rev-vdW-DF2 gives an ordered monolayer of the phosphonic acid C8H19O3P (R-PO(OH)2 → RPO3* + H2, R = octyl) on adsorbate-free Cu(111) surface (coverage 4.55 molecules nm⁻², 1 per surface cell) (remark: this kind of calculation missed its lab check; such changes were mostly too negative) a work function difference (coated minus uncoated) of -1.18 eV.